Computed values

## Ge2Si3C3 (space group Pm), point defect B(Ge) (site 2 of 2), 1 in 8
DFT (r2SCAN) results
lattice constant a: 4.746 Å
lattice constant b: 3.183 Å
lattice constant c: 6.703 Å
mean distance from the doped site to its nearest neighbour: 1.759 Å
change in volume per atom: -2.794 %

## NiPtSn (space group P21/m)
DFT (r2SCAN) results
lattice constant a: 3.918 Å
lattice constant b: 3.924 Å
lattice constant c: 6.322 Å
density: 12.73 g/cm³
mean distance to the nearest neighbour: 2.555 Å
mean distance from Ni to its 11 nearest neighbours: 2.904 Å

## V2WFe (space group Fm-3m), (110)-oriented surface, 4.2 Å film
DFT (LDA) results
work function: 4.35 eV

## Fe5Co3PdNi (space group P4mm)
HISS results
calculated band gap: 0.00 eV

## ZrNi4Ga (space group F-43m)
DFT (r2SCAN) results
density of states within about 0.4 eV of the Fermi level: 0.792 states/eV per atom

## BiGaO3 (space group Pnma), (001)-oriented surface, 10.8 Å film
SCAN+rVV10 results
remark: doubtful: the cells may differ in a second way, such as a distortion that only some of them made, so their differences needn't come from the stated change
electron affinity: 2.27 eV

## WTi3O8 (space group Immm), (010)-oriented surface, 9.8 Å film
DFT (LDA) results
remark: doubtful
work function: 5.13 eV

## HfTiNi2 (space group P21/m), (010) surface, 7.9 Å film
DFT (r2SCAN) results
calculated band gap: 0.00 eV